DFT results

Task: estimate the DFT-PBE result for the O(i)^× defect in W3GeSi5 (Cm) (27-atom host supercell, chemical potentials taken from the elemental phases).
Answer: E_f 1.24 eV

Task: estimate the DFT-PBEsol result for a neutral F vacancy in cubic BaF2 (Fm-3m) (24-atom cell, Ba-rich) (remark: doubtful: it includes the strain energy of another functional's geometry).
Answer: E_f 0.53 eV

Task: estimate the DFT-PBEsol result for a neutral In vacancy in double perovskite Cs2AgInBr6 (Fm-3m) (40-atom cell, from the pure elements) (remark: doubtful).
Answer: E_f 3.59 eV

Q: What does DFT-r2SCAN give for a neutral Sb-on-Te antisite (site 2 of 2) in a sheet of Sb3GaSe4Te2 (20-atom cell, from the pure elements)?
A: The E_f is 1.16 eV.

Q: What does vdW-DF-cx give for the Va(Al)^× defect (site 4 of 4) in TaNb2Al9 (Immm) (36-atom host supercell, chemical potentials taken from the elemental phases) (remark: doubtful: it includes the strain energy of another functional's geometry)?
A: The E_f is 2.33 eV.

Task: estimate the DFT-r2SCAN result for the Va(Co)^× defect (site 1 of 2) in Co3NiSi8 (Pmmm) (24-atom host supercell, chemical potentials taken from the elemental phases) (remark: doubtful: it includes the strain energy of another functional's geometry).
Answer: E_f 2.59 eV

Task: estimate the optB88-vdW result for the Ge(Rh)^× defect in LaRhGe3 (Fmm2) ((110) biaxial strain ε = +1.2% (indexed on the ordered crystal's axes), 25 atoms per cell, elemental reference states) (remark: doubtful: it includes the strain energy of another functional's geometry).
Answer: E_f 3.42 eV

Task: estimate the DFT-PBE result for the Va(Ge)^× defect (next to 2 Ge and 2 Si) in Ge7Si5 (P1) (supercell size: 36 atoms, chemical potential limit: Ge-rich) (remark: doubtful: it includes the strain energy of another functional's geometry).
Answer: E_f 2.67 eV

Q: What does PET-OMAD-S+D3(BJ) (machine-learned potential) give for the As(P)^× defect in CuPt-ordered Ga2PAs (28-atom host supercell, chemical potentials taken from the elemental phases)?
A: The E_f is 0.19 eV.

Task: estimate the DFT-r2SCAN result for the Va(O)^× defect (next to 1 Li and 3 Mn) in Li2MgMn3O8 (R-3m) (28-atom host supercell, chemical potentials taken from the elemental phases) (remark: doubtful: it includes the strain energy of another functional's geometry).
Answer: E_f 4.26 eV

Task: estimate the RPBE result for the Va(O)^× defect in stishovite (silicon(IV) oxide) (P42/mnm) (supercell size: 24 atoms, chemical potential limit: Si-rich) (remark: doubtful: it includes the strain energy of another functional's geometry).
Answer: E_f 2.19 eV

Q: What does DFT (LDA) give for the Va(Si)^× defect (site 3 of 14) in GeSi14C (P3m1) (48-atom host supercell, chemical potentials taken from the elemental phases) (remark: doubtful: it includes the strain energy of another functional's geometry)?
A: The E_f is 3.04 eV.